Ru$_\text{Si}$ in 4H-SiC (P6$_{3}$mc, no. 186) (on the 2b site with 4 C neighbours at a mean 1.89 Å) was studied in r²SCAN, where its Ru–C nearest-neighbour bond length for charge +2 equals 1.95 Å, its ruthenium displacement from the lattice site in the +2 charge state equals 0.01 Å, its Ru–C nearest-neighbour bond length for charge +1 equals 1.97 Å, its ruthenium displacement from the lattice site in the +1 charge state equals 0.02 Å, its Ru–C nearest-neighbour bond length for charge 0 equals 1.99 Å and its ruthenium displacement from the lattice site in the 0 charge state equals 0.00 Å.